Calculated properties

cubic SrSe(100)/orthorhombic Ba₂ZnBi₂(010) junction | r²SCAN+rVV10 with HSE06 band edges | valence offset (film less substrate): -2.58 eV | conduction offset (film less substrate): 0.328 eV
cubic Li₂O(111)/orthorhombic Sr₂Sn(100) junction | r²SCAN+rVV10 with HSE06 band edges | valence offset (film less substrate): -4.03 eV | conduction offset (film less substrate): 2.11 eV
cubic Li₃NbO₄(100)/cubic BaSnO₃(100) junction | r²SCAN+rVV10 with HSE06 band edges | valence offset (film less substrate): -0.501 eV | conduction offset (film less substrate): 2.40 eV
Pnma SrSnO3(010) on Pnma YCuS2(100) | r²SCAN+rVV10 with HSE06 band edges | valence offset (film less substrate): -2.66 eV | conduction offset (film less substrate): -1.74 eV
F-43m AlP(111)A on F-43m GaAs(111)B, fit 3 | r²SCAN+rVV10 with HSE06 band edges | valence offset (film less substrate): -1.34 eV | conduction offset (film less substrate): -0.385 eV
orthorhombic RbO(001)/tetragonal K₂MgH₄(001) junction | r²SCAN+rVV10 with HSE06 band edges | valence offset (film less substrate): 2.35 eV | conduction offset (film less substrate): 1.24 eV
hexagonal GaN(101̄0)/orthorhombic Sr₂Si(001) junction, fit 2 | r²SCAN+rVV10 with HSE06 band edges | valence offset (film less substrate): -2.15 eV | conduction offset (film less substrate): 0.253 eV
tetragonal AlInAs₂(100) [zincblende (110)]/orthorhombic NaAlF₄(010) junction | r²SCAN+rVV10 with HSE06 band edges | valence offset (film less substrate): 4.54 eV | conduction offset (film less substrate): -3.36 eV